Computed values

amorphous InGaZnO4 (cooled at 270 K/ps), H atom (neighbours Ga at 1.71 Å (which has 4 O), In at 1.97 Å (5 O); nearest O at 2.42 and 2.52 Å) at an O vacancy holding one H (charge +1; as H on metal; the missing O was bonded to 2 In and 2 Ga; nearest metals Ga at 1.8 Å, In at 2.1 Å, Ga at 2.3 Å, In at 2.5 Å and In at 3.6 Å)
functional: LAK on r2SCAN geometries
remark: such values missed their lab check, which had only other elements; a learned potential made the glass
quadrupole coupling C_Q of ²H: 0.076 MHz
field-gradient asymmetry η: 0.05